crystal, system, theory, result
second transition state for hydrolysis of the Si–Ge bond in the SiGe cluster model Si(OH)3-Ge(SiH3)3 in water, "3 further explicit waters, in pure water, associative path; at this point: Si-Ge breaks and H transfer", B3LYP-D4/C-PCM, length of the Si–Ge bond to the leaving group 2.606 Å; imaginary frequency (absolute value) 431 cm^-1
first intermediate in the cleavage of the Si–Ge bond of the SiGe cluster model SiF3-Ge(GeH3)3 by HF2⁻ in water, "3 further explicit waters, etchant at 1 mol/L, associative path; at this point: adduct", B3LYP-D4/C-PCM, length of the Si–Ge bond to the leaving group 2.393 Å